Computed values

* Mn2P (I4/mcm): DFT-LDA lowest optical phonon at the zone centre (negative if imaginary) 204.5 cm⁻¹
* PtO2 (P-3m1), on the lattice of NiO2: r2SCAN+D3(BJ) lowest optical phonon at the zone centre (negative if imaginary) 599.2 cm⁻¹
* ordered BaPdSi0.5Ge2.5 (Amm2), +3.6% shear deformation between [010] and [100]: GGA-PBEsol lowest optical phonon at the zone centre (negative if imaginary) 82.82 cm⁻¹
* ZrMo2O8 (zirconium(IV) molybdate) (C2/m), +1.12% shear deformation between [100] and [010]: PET-OMat-S+D3(BJ) (machine-learned potential) lowest optical phonon at the zone centre (negative if imaginary) 71.91 cm⁻¹
* MnFe2Si (Fm-3m), +1.5% [001] uniaxial strain, lateral dimensions fixed: r2SCAN meta-GGA (remark: doubtful) lowest optical phonon at the zone centre (negative if imaginary) 223.7 cm⁻¹
* Ti5Al2 (C2/m), under 12 GPa: r2SCAN meta-GGA lowest optical phonon at the zone centre (negative if imaginary) 173.3 cm⁻¹
* ordered Hf0.5Zr0.5SeTe (Cm): rVV10 lowest optical phonon at the zone centre (negative if imaginary) 48.85 cm⁻¹
* Mg2V2O7 (magnesium pyrovanadate) (C2/m), (100) plane strained biaxially by -1.5%: r2SCAN meta-GGA lowest optical phonon at the zone centre (negative if imaginary) 57.92 cm⁻¹, mean electronic relative permittivity 4.021, long-wavelength refractive index (mean over directions) 2.005